With LDA, we obtain for Te2AsPSe (C2/m) (remark: doubtful: the cell and its end members may not have kept one structure) a ΔE_mix vs. R-3m Te2As2Se and R-3m Te2P2Se of 10.23 meV/atom. Calculations on Te4As3PSe2 (Cm) with PET-OMAD-S+D3(BJ) (machine-learned potential) (remark: doubtful: the cell and its end members may not have kept one structure) yield a ΔE_mix vs. R-3m Te2As2Se and R-3m Te2P2Se of 6.127 meV/atom.